optB88-vdW//rev-vdW-DF2 predicts that the reaction CHC* → C2* + H* on Al/Ir-terminated IrAl(110) (remark: not checked against measurements) has a ΔE of reaction with adsorbates at infinite separation of 0.00 eV. r2SCAN+rVV10 predicts that an O atom (in CHO2; bonded to C, and to Hf of the surface; one of 2 alike) of reacted HCOOH (split into CHO2 (on Hf) and H (on O)) on HfO₂ (amorphous, 6.7 surface OH per nm²) (areal coverage of 0.84 per square nanometer) (remark: one small patch, and a learned potential made the glass; other products may be lower) has an internuclear distance of the oxygen-carbon bond of 1.25 Å, an adsorbate–surface O–Hf bond length of 2.37 Å and a height h above the top non-H atom of the adsorbate-free slab of -1.3 Å.